Calculated properties

Task: estimate the HSE06 result for the Ti-Ta-Ru-Al compound TiTaRuAl5 (P4/mmm, tetragonal).
Answer: DOS near EF (about ±0.2 eV) 0.520 states/eV per atom

Task: estimate the MACE-MPA-0+D3(BJ) (machine-learned potential) result for CdZn3Ca2Se4Te2 (P1, triclinic).
Answer: E_form -0.93 eV per atom